HSE06 predicts that tetragonal LuCrRh6 in #123 has a lowest optical phonon frequency at Γ (imaginary shown as negative) of 82.48 cm⁻¹.